DFT results

Calculations on the recoil ejection of Zr from the surface of reconstructed, unterminated monoclinic ZrO₂ (001) (kick along the outward normal to the Zr atom, which has 5 Zr-O bonds to the surface and lies 0.92 Å below the highest atom, 1.07 nm² cell at 0 K) with r2SCAN molecular dynamics (remark: not checked against measurements; the free atom's calculated spin isn't the real one's) yield an outward E_kin of ZrO₂ after escape (estimate for 13.21 eV recoil) of 1.17 eV, an outward E_kin of ZrO₂ after escape (estimate for 14.58 eV recoil) of 2.80 eV, an outward E_kin of ZrO₂ after escape (estimate for 18.82 eV recoil) of 6.85 eV and an outward E_kin of ZrO₂ after escape (estimate for 31.36 eV recoil) of 17.33 eV.